DFT results

With PBEsol, we obtain for an atomically thin sheet of Ge2S3Se (remark: doubtful: the gap is so narrow that the bands may be inverted) an electron effective mass of 0.27 electron masses.
With r2SCAN, we obtain for monoclinic Sr3Si2P4 in C2/c (lattice parameters set to Sr3Si2As4 values) an electron effective mass of 0.44 electron masses.
Calculations on rhombohedral Zn5Se2Te3 in R3m with PBE yield an electron effective mass of 0.08 electron masses.
With revTPSS, we obtain for monoclinic Pb6S5Se in C2/m (remark: doubtful) an electron effective mass of 0.14 electron masses.
With RPBE, we obtain for orthorhombic Pb2ScSbO6 in Amm2 an electron effective mass of 0.51 electron masses.
Calculations on an atomically thin sheet of HfSe2 with WC yield an electron effective mass of 0.30 electron masses.
With PBEsol, we obtain for LiBaLaTeO6 in F-43m (at 8 GPa) an electron effective mass of 1.12 electron masses.
Calculations on rhombohedral Li2TaNbO6 in R-3 (under biaxial strain of -1% in the (0001) plane) with PBEsol yield an electron effective mass of 0.61 electron masses.
With GFN1-xTB (tight binding), we obtain for trigonal GeSi2 in P-3m1 (under biaxial strain of +2% in the (0001) plane) an electron effective mass of 0.32 electron masses.
With mBJ, we obtain for orthorhombic HAlO2 in Cmc2_1 (under biaxial strain of +1.6% in the (010) plane, other dimensions fixed) an electron effective mass of 0.46 electron masses.
Calculations on an atomically thin sheet of GeTe with revPBE (remark: doubtful) yield an electron effective mass of 0.11 electron masses.
With PW91, we obtain for ZnTlScO4 in R3m an electron effective mass of 0.22 electron masses.
With r2SCAN, we obtain for orthorhombic PbZrO3 in Amm2 (+1% [010] uniaxial strain) an electron effective mass of 0.36 electron masses.
With LDA, we obtain for tetragonal BaSrTi2O6 in P4/mmm (+1% [001] uniaxial strain) an electron effective mass of 0.55 electron masses.
With r2SCAN, we obtain for tetragonal RbKBrI in P4/mmm an electron effective mass of 0.37 electron masses.
Calculations on orthorhombic Al3PAs2 in Imm2 (-1% [010] uniaxial strain) with PBE+D3 (remark: doubtful) yield an electron effective mass of 0.32 electron masses.
Calculations on orthorhombic Sc2GaN3 in Immm with RPBE yield an electron effective mass of 0.39 electron masses.
With PBE, we obtain for cubic K2TeCl6 an electron effective mass of 0.53 electron masses.
Calculations on tetragonal HfZrGe2O8 in I-4 with PBEsol+U yield an electron effective mass of 0.80 electron masses.
Calculations on an atomically thin sheet of In3GaSe3S (under an in-plane biaxial strain of -2.4%) with PBE yield an electron effective mass of 0.22 electron masses.
Calculations on rhombohedral Li2Co3TaO8 in R-3m (-1% [0001] uniaxial strain) with PBEsol yield an electron effective mass of 2.23 electron masses.
With LDA, we obtain for SnPtS4 in P-3m1 an electron effective mass of 0.40 electron masses.
Calculations on Au2BiAsO8 in C2 (+1% uniaxial strain along [100]) with PBE yield an electron effective mass of 1.53 electron masses.
With PBEsol, we obtain for KLiTe in P4/nmm (-1.5% biaxial strain in the (001) plane) an electron effective mass of 0.24 electron masses.
With PW91, we obtain for rhombohedral SrAl2TiO6 in R32 (at 7.5 GPa) (remark: doubtful) an electron effective mass of 1.92 electron masses.
Calculations on orthorhombic Ba2ZrTiO6 in Pmm2 (under biaxial strain of -2.25% in the (001) plane) with PBE yield an electron effective mass of 0.73 electron masses.
With PBE, we obtain for HgMn2O4 in C2/c an electron effective mass of 0.45 electron masses.
With r2SCAN, we obtain for monoclinic Sc3YAl2N6 in Cm an electron effective mass of 0.69 electron masses.
With revTPSS, we obtain for LaScAl2O6 in Imm2 an electron effective mass of 1.48 electron masses.
With GLLB-SC, we obtain for tetragonal RbInTi2O6 in I-42m (at 4 GPa) an electron effective mass of 0.53 electron masses.
Calculations on tetragonal HfSnO4 in I4_1/a (at 4 GPa) with r2SCAN yield an electron effective mass of 0.42 electron masses.
With LDA, we obtain for orthorhombic Cs2Pb2Cl3Br3 in Pmmm (uniaxial [010] strain of +2.4%, laterally clamped) an electron effective mass of 0.21 electron masses.